DFT results

Na₂TlNpBr₆ (No. 146) by r2SCAN+rVV10 => NN Na–Br separation 2.89 Å, NN Np–Br separation 2.90 Å, NN Tl–Br separation 3.21 Å